1. baddeleyite-type hafnium oxide, iron interstitial, +2 charge state, spin-2, near-C$_{i}$ geometry: r2SCAN on HSE06 geometries net spin on all the Fe atoms 3.54 electrons, net spin on all the Hf atoms -0.04 electrons, net spin on all the O atoms 0.50 electrons
2. α-gallium nitride, iron interstitial, q = +1, S = 3/2, approximately C_3v symmetry: r2SCAN on HSE06 geometries net spin on all the Fe atoms 2.72 electrons, net spin on all the Ga atoms 0.03 electrons, net spin on all the N atoms 0.25 electrons
3. beta-gallium oxide, iron-for-gallium substitution, S = 5/2 center of charge 0 and roughly Cs symmetry, on the Ga site coordinated by 6 O at 2.00 Å on average: PBEsol on HSE06 geometries net spin on all the Fe atoms 4.06 electrons, net spin on all the Ga atoms 0.07 electrons, net spin on all the O atoms 0.88 electrons
4. rutile titanium dioxide, iron-for-titanium substitution, charge -2, spin 2, about D2h symmetry: r2SCAN on HSE06 geometries net spin on all the Fe atoms 3.70 electrons, net spin on all the O atoms 0.30 electrons, net spin on all the Ti atoms 0.00 electrons
5. bixbyite indium oxide (space group Ia-3), iron-for-indium substitution, 0 charge state, spin-5/2, at the In site with 6 O neighbors at an average distance of 2.19 Å, near-C2 symmetry: r2SCAN on HSE06 geometries net spin on all the Fe atoms 4.20 electrons, net spin on all the In atoms 0.03 electrons, net spin on all the O atoms 0.77 electrons
6. beta-silicon nitride, iron-for-silicon substitution, spin-5/2 center with charge -1, near-Cs symmetry: DD-PBE0 on HSE06 geometries net spin on all the Fe atoms 4.10 electrons, net spin on all the N atoms 0.77 electrons, net spin on all the Si atoms 0.13 electrons
7. diamond cubic silicon, defect pair of an iron interstitial and a substitutional zinc dopant, net charge 0, S = 2 spin state, roughly Cs-symmetric: r2SCAN on HSE06 geometries net spin on all the Fe atoms 2.85 electrons, net spin on all the Si atoms 1.04 electrons, net spin on all the Zn atoms 0.10 electrons